harmonic transition-state theory on r2SCAN+rVV10//rev-vdW-DF2 gives the reaction SiFN(CH3)2* → N(CH3)2* + SiF* on Si-terminated MnP-type RhSi(011) (axes b < a < c) (remark: the same calculation in rev-vdW-DF2 missed its lab check on barriers; a lower minimum than the products' lies just after the saddle) a log10 k$_{b}$ (s⁻¹ per site, unit coverages) at 300 °C of 12.1. r2SCAN+rVV10 predicts that GaMe3 adsorbed on fluorinated bixbyite In2O3(111), with 10.1 F per nm² (molecular adsorption, coverage 0.56 nm⁻²) (remark: one of several forms of this termination; at best metastable, as a reacted form is lower in r2SCAN+rVV10; a bond of the surface opens) has a net Bader charge of the adsorbate of 0.23 e and an adsorption-induced vacuum level shift of -0.17 eV. rev-vdW-DF2 gives CCHCHCCC adsorbed on Al/Ir-terminated IrAl(110) a nearest-neighbour C_ads–Ir_surf distance of 1.98 angstrom, a nearest-neighbour C_ads–Al_surf distance of 2.05 angstrom, a longest C-C bond length in the adsorbate of 1.41 angstrom and a d(C–H) in the adsorbate of 1.09 angstrom. ωB97X-D3(BJ) gives gaseous Ru(C4H6)(CO)3⁺ (doublet, cation of: (butadiene)tricarbonylruthenium) a zero point energy (ZPE) of 3.130 eV. transition-state theory on ωB97M(2)//PBE0-D3(BJ) predicts that the gas-phase reaction OsCp2 + H2O → OsCp(OH) + CpH (remark: not checked against measurements; the saddle lies below the separated products; the barrier from the reactants' complex may be much higher) has a log10 of the effective first-order rate constant in s⁻¹ for 100 Pa of coreactant at 200 °C of -21.8, a log10 of the effective first-order rate constant in s⁻¹ for 100 Pa of coreactant at 300 °C of -17.4 and a log10 of the effective first-order rate constant in s⁻¹ for 100 Pa of coreactant at 400 °C of -14.2. HSE06 ΔSCF predicts that a Si atom (bonded to 4 N at 1.71 to 1.81 Å; 2.4 Å from the defect's centre; 1.6 Å into the amorphous Si3N4 from the interface) at interstitial H (charge +1; 1.5 Å into the amorphous Si3N4 from the interface) in a stack of Si$_{3}$N$_{4}$ layer on the (001) surface of silicon (remark: atoms' shifts narrowly missed their lab check; one small model of the interface; the frozen core made Si's shifts 12% too large in test molecules) has a Si 2p chemical shift relative to the same atom in the absence of the defect of 0.96 eV. LAK on r2SCAN geometries predicts that a Zn atom (bonded to 4 O; 3.78 Å from the defect) at an O vacancy holding one H (charge +1; as H on metal; the missing O was bonded to 3 In and 1 Ga; nearest metals Ga at 1.8 Å, In at 2.4 Å, In at 2.5 Å, In at 2.5 Å and Ga at 3.6 Å) in amorphous mixed oxide of indium, gallium and zinc in the atomic proportions 2:1:2 (remark: such values missed their lab check; a learned potential made the glass) has an electric quadrupole interaction constant C_Q(⁶⁷Zn) of 9.0 MHz. DFT (LDA) gives polar orthorhombic (Pca21) Hf0.5Zr0.5O2 with La on 6.25% of the cation sites and compensating vacancies on 1.56% of the O sites (clamped to the polar phase's (111) plane at -3% biaxial strain, in its own lowest orientation, one quasi-random Hf15Zr15La2O63 cell) (remark: not checked against measurements) a film energy relative to the polar orthorhombic phase (Pca2_1) film of -1.2 meV per formula unit. ωB97M-V/C-PCM//B3LYP-D4 predicts that Si-O bond breaking by H$_{2}$O$_{2}$(aq), without O-O scission, in SiO$_{2}$ modeled as a Si(OH)$_{3}$-OSiH$_{3}$ cluster (explicit solvation by 3 further H2O, 1 mol dm⁻³ etchant, by an associative mechanism) (remark: this method missed its lab check; in ωB97M-V/SMD it lies below a neighboring minimum, so is no barrier from that side) has a ΔG‡(TS1) vs. separated reactants (Si–O formation + H transfer, 25 °C) of 70.2 kJ mol⁻¹. DFT (r2SCAN) predicts that Ga-doped polar orthorhombic Hf$_{0.5}$Zr$_{0.5}$O$_{2}$ (Pca2₁) with Ga on 6.25% of cation sites and charge-compensating vacancies on 1.56% of O sites ((001) thin film, in-plane biaxial strain 0%, one Hf$_{15}$Zr$_{15}$Ga$_{2}$O$_{63}$ quasirandom supercell, homogeneous ferroelectric switching along the polar/spacer layer-exchange path) (remark: not checked against measurements) has an E$_{reversed}$ − E$_{initial}$ (dopants fixed in place) of 19.9 meV per formula unit and a spontaneous polarisation along c, taken as half the switched charge of 42.9 μC cm⁻². DFT-PBEsol predicts that YCu2Si2 (I4/mmm) (remark: not checked against measurements) has a ρλ along the a axis at constant λ of 16.6 ×10⁻¹⁶ Ω m², a resistivity–mean free path product for transport along c, constant-λ approximation of 13.5 ×10⁻¹⁶ Ω m² and a (ρ₀λ)_avg, average over transport directions, constant mean free path of 15.4 ×10⁻¹⁶ Ω m². r2SCAN+rVV10//rev-vdW-DF2 gives C adatom on Ru(0001) already carrying 9.8 CO species/nm² (A = 1.02 nm²) (remark: the same calculation in rev-vdW-DF2 missed its lab check on clean surfaces) an E$_{f}$ (vs. CH$_{4}$(g), H$_{2}$(g)) of 1.75 eV and an adsorption energy difference from the bare surface (positive if weaker) of 0.62 eV. RPBE//rev-vdW-DF2 predicts that CH3NH2 adsorbed on Mo/Si-terminated tetragonal MoSi2(110) (remark: the same calculation in rev-vdW-DF2 missed its lab check on binding energies) has a free energy of adsorption with harmonic vibrational contributions at 200 °C and 10 Pa of 0.57 eV, a free energy of adsorption with harmonic vibrational contributions at 300 °C and 10 Pa of 0.81 eV and a free energy of adsorption with harmonic vibrational contributions at 400 °C and 10 Pa of 1.05 eV. r2SCAN+rVV10 gives wurtzite Ga0.75Sc0.25N with Al on 8.33% of the cation sites (stress-free, one quasi-random Ga32Sc12Al4N48 cell) a mean Ga charge state from Bader partitioning, positive for electron loss of 1.65 e, a mean Al charge state from Bader partitioning, positive for electron loss of 2.49 e, a mean Sc charge state from Bader partitioning, positive for electron loss of 1.89 e and a mean N charge state from Bader partitioning, positive for electron loss of -1.78 e. DFT-PBEsol predicts that Pd_4 on α-Al$_{2}$O$_{3}$(0001) with 15.3 μ-OH per nm² (hydroxylated surface) (most stable structure located, not reacted with the substrate) (remark: the same calculation in r2SCAN+rVV10 missed its lab check; may include a change of the surface itself; a much lower form may have been missed; a cluster changed between flat and heaped in this method; the flat form may be barely stable, or a saddle) has a binding energy per atom relative to isolated adatoms (positive = bound) of 1.08 eV, an energy to remove one atom from the cluster as an isolated adatom of 2.23 eV, a per-atom energy with the bulk metal as zero of 2.03 eV, an average energy per atom needed to remove all atoms of the cluster from the surface to vacuum as free atoms of 2.41 eV and an energy required to break up into separate 2- and 2-atom clusters on the surface of 3.75 eV. DFT (r2SCAN) gives Ca$_{2}$Pt$_{2}$Ge (No. 15) (relaxed using the r2SCAN functional, b the shortest axis and a the longest) a resistivity scaling figure of merit ρλ (constant-λ approximation, from orientation-averaged σ) of 19.5 ×10⁻¹⁶ Ω m². detailed balance with unit sticking on RPBE//rev-vdW-DF2 predicts that CoI$_{2}$ adsorbed on the Al/Co-terminated CoAl(110) surface (remark: the same calculation in rev-vdW-DF2 missed its lab check on binding energies) has a log10 of the desorption rate constant in s⁻¹ at 200 °C of -9.2, a log10 of the desorption rate constant in s⁻¹ at 300 °C of -4.6 and a log10 of the desorption rate constant in s⁻¹ at 400 °C of -1.3. r2SCAN-D4/SMD//B3LYP-D4 predicts that Ga-N cleavage by HCl(aq) in a model of GaN in alkali (cluster: [Ga(OH)$_{3}$-NH$_{2}$]⁻) (pathway with the new ligand coordinating to the metal first, 3 additional explicit waters, preformed etchant complex at 1 mol/L) (remark: this method missed its lab check; the change with temperature is unreliable; the metal has fewer neighbors than in many solids, so may react far more easily than its film; the metal may hold too few waters; ωB97M-V's barriers on metals are below measured ones) has a log₁₀(k$_{TST}$/s⁻¹) per bond (80 °C, [preassociated etchant] = 1 M) of 8.2. r2SCAN+rVV10 gives a gain peak (mostly the symmetric Si-H stretch of SiH3 bonded to Ge) in the infrared difference spectrum (after less before, reacting groups only, field normal to the surface, 20 cm-1 line width) of the step SiH3CH3(g) → SiH3* + CH3* (at neighbouring atoms of two dimers in one row (bare Ge and bare Ge)) on Si(001)-(2×1):H surface (termination intact outside the sites involved) (simulation cell of 2.4 nm²) (remark: the product may have lower forms) a ν̃_harm of 2199 1/cm. RPBE//rev-vdW-DF2 predicts that the reaction Ir(cyclo[C(CHCH3)CHCHCHCH])* → Ir* + cyclo[C(CHCH3)CHCHCHCH]* on Ir(111) precovered with 5.8 O per nm² (A = 1.03 nm²) (remark: this method puts whole depositions too far uphill) has a Δ$_{r}$E for separately adsorbed species of 0.42 eV. DFT (LDA) predicts that layered perovskite Sr$_{2}$TiO$_{4}$ (Ruddlesden-Popper type) with Ba occupying 4 of the Sr sites in every 4 formula units (lowest arrangement found, stress-free, space group P4/nmm, the ideal Ruddlesden-Popper cell's axes a ≤ b, single domain at 0 K and fixed strain) (remark: the same calculation in r2SCAN+rVV10 missed its lab check) has an ε$_{r}$ along b between E = −1 and +1 MV/cm of 92.3, a ΔP$_{b}$ from 0 to 1 MV/cm (E ∥ b) of 8.09 μC cm⁻² and an energy stored per unit volume in a 1 MV/cm field parallel to b of 3.71 J/cm³. r2SCAN with semicore states predicts that an In atom (bonded to 6 O at 2.06 to 2.37 Å) in amorphous In-Ga-Zn oxide (In:Ga:Zn = 5:1:3) (defect-free, quenched sample 3) (remark: such values missed their lab check, which had only other elements; a learned potential made the glass) has a ¹¹⁵In C_Q of 262 MHz. transition-state theory on PBE0-D3(BJ) with Lindemann falloff predicts that the gas-phase reaction Ni(Me-amd)2 → Ni(Me-amd)(CH3) + CH3NCNCH3 (Me-amd: N,N'-dimethylacetamidinate) (remark: the same calculation in ωB97M-V missed its lab check on main-group rates; the saddle lies below the separated products; a ground state's spin is unsure; a bond opens before this saddle, over an unknown barrier; the products need a change of spin) has an upper bound on the rate constant as log10(k/s⁻¹), 300 °C, 100 Pa N$_{2}$ of -6.6. LAK + Boltzmann transport with a constant mean free path gives LaMgGa (No. 189) (relaxed using the r2SCAN functional) (remark: the same calculation in r2SCAN missed its lab check; so anisotropic that a polycrystal's value can lie far from the mean) an initial slope dρ_H/dB of the ordinary Hall resistivity for B ∥ a at 295 K (negative if electron-like) of -110 ×10⁻¹⁰ m³/C, a 295 K low-field ordinary Hall coefficient (B along c, electrons negative, holes positive) of 138 ×10⁻¹⁰ m³/C and an orientationally averaged weak-field ordinary Hall coefficient at 295 K of -27.6 ×10⁻¹⁰ m³/C.